Simulation summary

When PtAs2 (Pa-3) is measured, the band gap is 0.8 eV (thermal gap).
Q: What does r²SCAN+rVV10, corrected for spin-orbit coupling give for PtAs2 (space group Pa-3)?
A: The theoretical band gap is 0.43 eV.